Simulation summary

Crystal  System  Method  Remark  Result
amorphous InGaZnO4  O atom (bonded to 3 In and 1 Ga; 2.93 Å from the defect) at interstitial H (charge +1; as a hydroxyl; nearest metals In at 2.5 Å, Ga at 2.5 Å, Zn at 2.5 Å, In at 2.5 Å and In at 3.0 Å)  r2SCAN meta-GGA  such values missed their lab check; a learned potential made the glass; the sign means little, as η is near 1  C_Q(¹⁷O) 1.71 MHz; asymmetry parameter of the nuclear quadrupole interaction 0.97
α-cristobalite SiO2(101) with 4.9 single silanols per nm²  reaction O-Hf(C5H5)(NMe2)2* + MeOH → O-Hf(C5H5)(NMe2)(OMe)* + HNMe2 (co-reactant's ligand exchange; following O-H* + HfCp(NMe2)3 → O-Hf(C5H5)(NMe2)2* + HNMe2; the grafted Hf is bonded to one O of the surface), 1.63 nm² cell  r2SCAN+rVV10  -  d_Hf-O (new bond, final state) 2.01 Å; d_H-O (new bond, final state) 0.98 Å